Simulation summary

With r2SCAN+rVV10, we obtain for acetic acid adsorbed on Si(100)-(2×1), with one F on each dimer atom (coverage 0.85 per nm², reacted: 1 of its O on 1 Si, 1 of its C on 1 Si, inserted into a surface bond, and in the surface 1 Si-Si bond opened) (remark: not checked against measurements; other products may be lower) a reactive adsorption energy from the gas (negative if exothermic) of -1.45 eV.